Simulation summary

hexagonal GaN, lead-on-gallium substitution, q = -1; r2SCAN (remark: such values missed their lab check); initial-state N 1s core-level binding-energy shift relative to the perfect crystal, averaged over 3 atoms 2.3 Å from the defect center -1.12 eV; initial-state N 1s core-level binding energy shift relative to the pristine crystal for an atom 2.4 Å from the defect center -1.33 eV; initial-state N 1s core-level binding energy shift relative to the pristine crystal for an atom 3.3 Å from the defect center -0.18 eV; initial-state N 1s core-level binding-energy shift relative to the perfect crystal, averaged over 3 atoms 4.9 Å from the defect center -0.52 eV